Simulation summary

compound  space group  system  theory  remark  result
splitting of chemisorbed SiH₂I into adsorbed SiH₂ and an iodine adatom on Si-terminated Mo₃Si(110)  -  -  r²SCAN+rVV10//rev-vdW-DF2  not checked against measurements  ΔE_r (each adsorbed species calculated separately) -0.52 eV
SiC  #186  1/3[1-100](0001) slip, 6H polytype, glide set, n = 2×10²⁰ cm⁻³ (free electrons)  r2SCAN meta-GGA  -  magnitude of the slip vector 1.777 Å
OH-terminated amorphous Ta₂O₅ (4.7 OH nm⁻²)  -  reaction BuSH → SBu* + H* (by S-H scission; BuSH = butanethiol), lateral cell area: 1.27 nm²  HSE06-D3(BJ)//r²SCAN+rVV10  not checked against measurements; one patch of a glass that a learned potential made; the slab has a lower form  reaction energy from the separated reactants to the adsorbed products -0.88 eV
gas-phase dissociative electron attachment e⁻ + TiCpH2 → TiCpH⁻ + H  -  -  ωB97M-V//ωB97X-D3(BJ)  not checked against measurements; a ground state's spin is unsure  0 K thermochemical limit for the reaction 2.25 eV
adsorbate-free Si(100) with tilted dimers in a p(2×2) arrangement  -  band of the symmetric C-H stretch of CH3 bonded to N (2 modes per cell) at the reacting site after the step SiMe3(NMe2) → SiMe3* + NMe2*, lateral cell size 1.2 nm²  DFT (PBEsol)  the product may have lower forms  average bond length for the stretching mode 1.112 Å
HfSiO₄ in non-crystalline form  -  reaction Si-O + H2 → Si-H + H-O of one molecule with one Si-O bond, single typical site: bond length 1.61 Å, Si under attack with 4 O neighbors, departing O with 2 Si neighbors and a bond angle of 136°  PBE0-D3(BJ) on r²SCAN+rVV10 geometries  not checked against measurements; a learned potential made the glass; the search is unsure in glasses with a metal  ΔE(free molecule + empty glass → pre-reaction complex) -0.08 eV
SiH₂OH* → SiH₂* + OH* on Ru(10-11)  -  -  harmonic transition-state theory on optB88-vdW//rev-vdW-DF2  the same calculation in rev-vdW-DF2 missed its lab check on barriers; the barrier may be far too high, as the path may not begin at the reactant's lowest pose; no saddle, as the path falls straight to the products  log10 of the forward rate coefficient in s⁻¹ at 200 °C 2.1; log10 of the forward rate coefficient in s⁻¹ at 300 °C 3.8; log10 of the forward rate coefficient in s⁻¹ at 400 °C 5.0; log10 of the reverse rate coefficient in s⁻¹ per surface site at 300 °C, for unit coverages of the reacting species 8.1
the 180° domain wall on (010) in polar orthorhombic (Pca21) ZrO2  -  with the tetragonal pattern reversed and the polar layers shifted by half a cell, strained across the polar axis by 0% along a and +3% along b  LDA on r²SCAN+rVV10 geometries  not checked against measurements; the cell's two walls differ  γ_DW 270.5 mJ/m²; energy barrier for collective wall migration by one step (O remains in its cation tetrahedron) 291.6 mJ/m²
SiF4 adsorbed on chlorinated rutile TiO2(110), with 2.6 terminal Cl and 2.6 bridging Cl per nm²  -  coverage 0.87 per nm², reacted: split into SiF3 (on O) and F (on Ti), 1 Si-F bond opened  HSE06-D3//r²SCAN+rVV10  not checked against measurements; depends on the slab's thickness; other products may be lower  reactive chemisorption energy, gas-phase reference (negative = exothermic) -0.76 eV
the gas-phase reaction Sc(N(CH3)2)3 → Sc(CH3NCH2)(N(CH3)2) + HN(CH3)2  -  -  RPBE//PBE0-D3(BJ)  not checked against measurements  reaction enthalpy at 298 K 205.5 kJ/mol
amorphous InGaZnO4 with 6.9 OH per nm²  -  reaction O-H* + HfCl4 → O-HfCl3* + HCl (first ligand exchange), 1.16 nm² cell  r²SCAN+rVV10  one patch of a glass that a learned potential made  Hf-O bond length of the newly formed bond in the product 1.86 Å
monoclinic HfO₂  #14  Sc_Hf-Hᵢ complex, N↑ − N↓ equivalent to 1 μB at q = -1 and 0 μB at q = -2  HSE06 hybrid DFT  one charge is never the lowest (negative U); the pair isn't bound at some charges; the host also self-traps holes; such energies were too low in their lab check  vertical PL energy, valence band hole captured by the defect at q = -2 1.25 eV
gaseous AlHPh  -  name: hydrido(phenyl)aluminium  ωB97M-V//ωB97X-D3(BJ)  -  Al 3p AO contribution to the excess-electron MO (optimized anion) 49 %; Al 3s AO contribution to the excess-electron MO (optimized anion) 32 %; H 1s AO contribution to the excess-electron MO (optimized anion) 8 %; C 2p AO contribution to the excess-electron MO (optimized anion) 5 %; weight of the relaxed anion's excess-electron orbital outside the span of the occupied free-atom shells 4 %; RMS orbital radius of the additional electron in the relaxed negative ion 2.0 Å
MoSi₂  #139  freestanding nanowire (growth direction [110], diameter 0.82 nm), 18 atoms per unit cell, composition Mo₆Si₁₂  PBEsol on rescaled r²SCAN geometries  not checked against measurements  excess energy with respect to bulk at 0 K 0.957 eV/atom; surface excess energy based on nominal area at 0 K 2.37 J/m^2
V_O defect in the interface region of a-HfO₂ on a-InGaZn₄O₇  -  site with 1 Ga and 3 Zn neighbors in amorphous InGaZn₄O₇, 2.9 Å away from interface 2  HISS  one site in one model; a metastable level in HSE06; the glass itself may hold the carrier; the same calculation in HSE06 missed its lab check  thermodynamic charge-state transition energy (+1/0) measured from the valence band top of amorphous InGaZn₄O₇ 3.39 eV
CdI2-type HfS₂  -  Ta_Hf center  DD-RSH-CAM  a charge may not be stable; this method missed its lab check on levels  zero-phonon line energy E_ZPL for capture of a hole by the defect with charge 0 1.59 eV; Franck–Condon shift for hole capture at charge 0 0.32 eV; mean energy of the phonons coupled to hole capture by a centre of charge 0 34 meV; lower-bound Huang-Rhys factor for capture of a hole by the defect with charge 0 9.4; crossing-point barrier for nonradiative multiphonon hole capture by the center in charge state 0 1.24 eV; luminescence band maximum for radiative capture of a hole by the defect with charge 0 1.27 eV
alpha-Al₂O₃  -  Ni_Al center, charge state -1, 2 unpaired electrons  HSE06 hybrid DFT  -  on-site spring constant k_min of nickel in the most compliant direction 16.2 eV/Å²; Ni self-force constant in the principal direction of intermediate stiffness 19.5 eV/Å²; on-site spring constant k_max of nickel in the direction of greatest stiffness 19.5 eV/Å²
isolated neutral Ca–Kr atom pair  -  lowest electronic state obtained, classical binary collision, repulsive part of the potential only, krypton on calcium at rest, incident energy in the lab frame  scalar-relativistic r²SCAN  not checked against measurements  nuclear stopping cross-section ε_n at an incident energy of 309 eV 605 eV Å²; nuclear stopping cross-section ε_n at an incident energy of 927 eV 1030 eV Å²; nuclear stopping cross-section ε_n at an incident energy of 3091 eV 1640 eV Å²; nuclear stopping cross-section ε_n at an incident energy of 9273 eV 2380 eV Å²
pristine Mo(110)  -  reaction Mo(CO)6 → Mo(CO)5* + CO* at a full inhibitor layer of butanethiol (bound by BuSH → C4H9S* + ½ H2; 5.9 per nm²), less one molecule per cell,, 1.54 nm² slab cell, gas phase at 10 Pa  transition-state theory on r²SCAN+rVV10  not checked against measurements; a higher saddle may lie on the way; from a constrained structure, not a true saddle; the inhibitors move aside, over an unknown barrier; the product can fall back, so it assumes a further step that takes 1 s; with estimated vibrations  log₁₀ of the net reaction rate per surface site (s⁻¹) at 150 °C, side reactions ignored 4.2; log₁₀ of the net reaction rate per surface site (s⁻¹) at 250 °C, side reactions ignored 1.3; log₁₀ of the net reaction rate per surface site (s⁻¹) at 350 °C, side reactions ignored -1.3
loss of H⁻ from gaseous AgH⁻ leaving a neutral Ag atom  -  -  ωB97M-V//ωB97X-D3(BJ)  not checked against measurements  fragmentation energy at 0 K 2.07 eV
Nb(CH₃)₃Cl(a) → Nb(CH₃)₂Cl(a) + CH₃(a) at the Si-terminated NbSi₂(10-12) surface  -  -  optB88-vdW//rev-vdW-DF2  the same calculation in rev-vdW-DF2 missed its lab check; the path may rise further; the barrier may be too low, as DFT didn't follow the whole path; only an estimate, as no saddle converged  activation energy from the adsorbed reactant 0.05 eV
pristine W(110)  -  Mo(C6H6)2 adsorbed on a full inhibitor layer of (dimethylamino)trimethylsilane (bound by SiMe3(NMe2) → SiC5H14N* + ½ H2; 2.0 per nm²), lateral cell area: 1.48 nm²  rev-vdW-DF2//r²SCAN+rVV10  not checked against measurements; a structure isn't fully relaxed; it binds more strongly between the inhibitors; the adsorbed precursor has a lower state, perhaps behind a barrier  adsorption energy for molecular (undissociated) adsorption, negative if favorable -0.45 eV
amorphous indium gallium zinc oxide with an atomic ratio of In:Ga:Zn = 3:1:2  -  In atom (with a share of the trapped electrons; neighbours O at 2.05, 2.10 and 2.23 Å; nearest metal In at 2.82 Å; 4.08 Å from the defect) at an O vacancy holding one H (charge -1; as H on metal; the missing O was bonded to 3 In and 1 Zn; nearest metals Zn at 1.7 Å, In at 2.1 Å, In at 2.4 Å, In at 2.5 Å and In at 3.5 Å)  LAK on r²SCAN geometries  such values missed their lab check, which had only other elements; a learned potential made the glass; it may ionize in a larger cell; metals trap two of the electrons, and in HSE06 such forms are almost never as stable as charge +1; the sign means little, as η is near 1  indium-115 quadrupolar coupling C_Q -315 MHz; quadrupole asymmetry parameter η 0.84
(01-12) GaF₃ at the fivefold site  -  reaction Ga(acac)3* → Ga vacancy + Ga(acac)3(g) at a top Ga atom (originally bonded to 5 F), lateral cell area of 2.01 nm²  r²SCAN+rVV10  not checked against measurements; a state may be metastable  etch product desorption energy 3.50 eV
gas-phase dissociative electron attachment e⁻ + SiMe2Br2 → SiMeBr2⁻ + CH3  -  -  B2GP-PLYP-D3(BJ)//ωB97X-D3(BJ)  not checked against measurements  0 K thermochemical limit for the reaction 1.48 eV
α-cristobalite SiO₂(101) terminated by 4.9 non-geminal single silanol groups per nm²  -  reaction O-Zr(C5H5)(NMe2)2* + O3 → O-Zr(C5H5)(NMe2)(NMeCH2-OOOH)* (oxidant's insertion; following O-H* + ZrCp(NMe2)3 → O-Zr(C5H5)(NMe2)2* + HNMe2; the grafted Zr is bonded to one O of the surface), 1.63 nm² slab cell  HSE06-D3(BJ)//r²SCAN+rVV10  not checked against measurements; an electron probably moves on adsorption; the surface has already gained unpaired spins  pre-reaction adsorption energy, negative when bound -0.82 eV
aqueous [MoF3(OH)2(H2O)]⁻  -  octahedral, triplet  B3LYP-D4/C-PCM with 12 explicit outer waters  -  average first-shell Mo–F distance 2.021 Å; mean Mo–O(hydroxo) distance 1.922 Å; average Mo–OH₂ bond length 2.255 Å; no. of H-bonds donated to outer H₂O 4; total number of HBs accepted from the outer solvating waters 6
gas-phase dissociation YCl2(NHMe)⁻ → YCl2⁻ + NHMe  -  -  ωB97M-V//ωB97X-D3(BJ)  not checked against measurements  fragmentation energy at 0 K 3.35 eV
reaction Ti(N(CH3)2)4* → Ti(N(CH3)2)3* + N(CH3)2* on Si-terminated C54-TiSi2(111) precovered with 17.6 Ti per nm²  -  simulation cell of 1.82 nm² in the surface plane  harmonic transition-state theory on RPBE//rev-vdW-DF2  the barrier may be too high, as the path starts above the reactants' lowest state; the program warned about an electronic state; may be too fast, as any rise to the separated fragments isn't counted  log10 of the reactive sticking probability at 300 °C -11.0
gaseous SeF4  -  name: selenium tetrafluoride  PBE0-D3(BJ)//ωB97X-D3(BJ)  this method's mean absolute error is over its lab check's limit  adiabatic electron affinity (EA_a) 2.36 eV
amorphous oxide of In and Zn in the atomic ratio 1:1  -  O atom (bonded to 3 In and 1 Zn; to 1 In and 3 Zn without the defect; 1.48 Å from the defect) at interstitial H (charge -1; as a hydroxyl; nearest metals Zn at 2.0 Å, In at 2.4 Å, In at 2.7 Å, In at 2.7 Å and In at 3.0 Å)  HSE06 on r²SCAN geometries  such values missed their lab check; a learned potential made the glass; metals trap two of the electrons, and in HSE06 such forms are almost never as stable as charge +1  C_Q (e²qQ/h) of ¹⁷O 3.45 MHz
AlN(10-10), initially unterminated, after 1.1 N/nm² were exchanged for 3 Cl each  -  lateral cell area of 0.93 nm²  r²SCAN+rVV10  from a provisional projection  bond-averaged Cl-Al ICOHP for added Cl atoms with Al coordination number 1 -7.37 eV; mean ICOBI per Cl–Al bond, added Cl with 1 Al neighbours 0.86